First-principles data

crystal; symmetry; method; volume [Å³/atom]
Hf3Cu4SiGe; P-6, No. 174; DFT-PBEsol; 14.9